Calculated properties

rutile titanium(IV) oxide, Ti vacancy, charge -1, spin 1/2, about C1 symmetry, nucleus: Ti with 6 O at 1.80 to 2.37 Å, 3.23 Å from the atom with the most spin; r²SCAN on HSE06 geometries (remark: this charge is never the stable one; the state is in doubt; in a test radical the isotropic part was over 25% off the all-electron value); isotropic ⁴⁷Ti hyperfine coupling a: 0.68 MHz; axial ⁴⁷Ti hyperfine coupling b (A∥ = a + 2b): -0.37 MHz